{"formula": "Nb₂WSe₂S₄", "sg": "Cm", "xc": "r2SCAN+rVV10", "Nb 4d electron count per atom (filled states)": 4.0, "W 5d electron count per atom (filled states)": 5.0, "tungsten 5d band centre (filled states only, Fermi level at zero) [eV]": -2.86, "Se 4p electron count per atom (filled states)": 4.2, "selenium 4p band centre (filled states only, Fermi level at zero) [eV]": -3.40, "S 3p electron count per atom (filled states)": 4.4}
{"formula": "Eu2ZnO2BrCl", "sg": "I4mm", "xc": "r²SCAN", "shortest Zn–O distance [angstrom]": 2.03, "shortest Eu–O distance [angstrom]": 2.58, "shortest Zn–Cl distance [angstrom]": 2.69, "shortest Zn–Br distance [angstrom]": 3.00}
{"formula": "PdAu₆Al", "sg": "Amm2", "xc": "r²SCAN", "stiffness coefficient c11 [GPa]": 165, "stiffness coefficient c12 [GPa]": 154, "stiffness coefficient c13 [GPa]": 146, "stiffness coefficient c22 [GPa]": 186, "stiffness coefficient c23 [GPa]": 119, "stiffness coefficient c33 [GPa]": 181}
{"formula": "CoNi₃Pt₄", "sg": "I4/mmm", "xc": "r²SCAN", "site-projected magnetic moment of Co [μ_B]": 2.24, "site-projected magnetic moment of Pt [μ_B]": 0.40}
{"formula": "C₁₈H₁₆N₆", "sg": "P2₁/c", "xc": "r2SCAN+rVV10", "average volume per atom [Å³/atom]": 9.4}
{"formula": "La₂PBr₂", "sg": "P-3m1", "xc": "r2SCAN+rVV10", "real part ε_1 of the complex permittivity for 633 nm light": 3.0, "dielectric loss factor ε″ at 633 nm wavelength": 3.7}
{"formula": "BiPd3O6", "sg": "Cmmm", "xc": "r²SCAN", "average volume per atom [Å³/atom]": 12.4}
{"formula": "BiCu₂O₂(PO₄)", "sg": "Pnma", "xc": "r²SCAN", "Cu-projected spin moment magnitude from a calculation with spin-orbit coupling [μ_B]": 0.65}
{"formula": "Ca₂MnSbO₆", "sg": "P-1", "xc": "r2SCAN+U", "mean Bader charge on calcium atoms [e]": 1.61, "mean Bader charge on manganese atoms [e]": 1.86, "mean Bader charge on antimony atoms [e]": 3.04, "mean Bader charge on oxygen atoms [e]": -1.35}
{"formula": "CaPbLa₂O₆", "sg": "R3", "xc": "r²SCAN", "average volume per atom [Å³/atom]": 15.5}
{"formula": "Rh17Ge22", "sg": "I-42d", "xc": "r²SCAN", "formation energy from the elements [eV/atom]": -0.47}
{"formula": "MnPd₂Au₉", "sg": "P4/mmm", "xc": "r²SCAN", "average volume per atom [Å³/atom]": 16.9}
{"formula": "NaCaDyF6", "sg": "P3", "xc": "r2SCAN shifted to the HSE06 gap", "remark": "4f levels left out", "photon energy at which the direct absorption coefficient reaches 1 μm⁻¹ [eV]": 9.96, "calculated absorption edge offset above E_g [eV]": 0.04, "photon energy at which the direct absorption coefficient reaches 10 μm⁻¹ [eV]": 10.51, "589 nm absorption coefficient due to k-conserving transitions [per μm]": 0.00, "ideal solar cell efficiency for a 0.5 μm thick absorber with direct absorption only [%]": 0.0}
{"formula": "C₆H₁₈Cl₃InO₃S₃", "sg": "P-1", "xc": "r2SCAN+rVV10", "density-of-states mass of conduction electrons [m₀]": 6.4, "N_C (300 K) [per cm³]": 4e+20, "splitting between the lowest and second-lowest conduction bands [eV]": 0.01, "effective mass (holes) [m₀]": 6.5, "valence-band density-of-states effective mass [m₀]": 9.1, "effective density of states in the valence band at 300 K [per cm³]": 6.9e+20}
{"formula": "TiIrAu", "sg": "Cmcm", "xc": "r²SCAN", "average volume per atom [Å³/atom]": 15.8}
{"formula": "BaPd₂Ga", "sg": "P6₃/mmc", "xc": "r²SCAN", "calculated VBM–CBM gap [eV]": 0.00}